Computed values

Formula	System	Functional	Remark	Result
methylated amorphous SiO2 as a model for SiOCH, with 2.8 Si–CH3 nm⁻² and 1.4 OH nm⁻²	reaction O-H* + Si(OH)(OtBu)3 → O-Si(OH)(OtBu)2* + tBuOH (Si(OH)(OtBu)3 = tris(tert-butoxy)(hydroxy)silane), in-plane cell area 1.45 nm²	r²SCAN+rVV10	one patch of a glass that a learned potential made; the slab may have a lower form	Bader charge of the reacting H atom at the transition state 0.65 e; Bader charge of the reacting Si atom at the transition state 3.32 e
NH2/NH-terminated amorphous Si3N4 (4.3 NH2/nm², 4.3 NH/nm²)	reaction N-H* + Mo(NtBu)2(NMe2)2 → N-Mo(NtBu)(NHtBu)(NMe2)2* (Mo(NtBu)2(NMe2)2 = bis(tert-butylimido)bis(dimethylamido)molybdenum), in-plane cell area 2.33 nm²	r²SCAN+rVV10	one patch of a glass that a learned potential made; the slab has a lower form	Bader charge of the reacting H atom at the transition state 0.50 e; Bader charge of the reacting Mo atom at the transition state 2.30 e